Computed values

compound & space group & case & theory & ionisation energy [eV] & experiment \\
\hline
zinc-blende tin carbide & - & (110) slab, 3.6 Å film with H-terminated surfaces & DFT-PBEsol & 5.0 & - \\
alpha-quartz silica & - & (0001) slab, 9.2 Å thick film & DFT-PBE & 8.4 & SiO2 (amorphous): ionisation energy 9.4 eV \\
HfO2 & P42/nmc & (100) surface, 8.9 Å film & vdW-DF-cx & 5.1 & - \\
Al$_{3}$PAs$_{2}$ & P3m1 & (11$\bar{2}$0) slab, 9.9 Å thick film & DFT-PBE & 5.4 & - \\
aluminum nitride & - & (10$\bar{1}$0) slab, 10.8 Å thick film & DFT-PBEsol & 5.7 & AlN (P63mc): ionisation energy 9.5 eV (air-exposed epitaxial film, unchanged after sputter and anneal, synchrotron ARUPS) \\
Ga3P2Sb & Imm2 & (010) surface, 18.2 Å film & DFT-PBEsol & 4.6 & - \\
GeSiN2O & P21 & (100) surface, 14.4 Å film & DFT-PBE & 6.9 & - \\
In$_{3}$AsSb$_{2}$ & Imm2 & (010) slab, 6.9 Å thick film & PBE0+D3(BJ) & 5.4 & - \\